Simulation summary

melt-quenched amorphous Sn₀.₂₉Zn₀.₂₉In₀.₂₈Ge₀.₁₄Ox | DFT-r2SCAN (remark: a learned potential made the glass) | ε(0): 14.7